CdTe, Zn on the Cd site (ZnCd), charge 0, atom: Cd with 4 Te at 2.84 to 2.85 Å, 4.6 Å from the defect | HSE06 ΔSCF on r2SCAN geometries (remark: such values missed their lab check, which had only other elements) | Cd 3d core-level shift (CLS) referenced to the ideal bulk crystal: 0.01 eV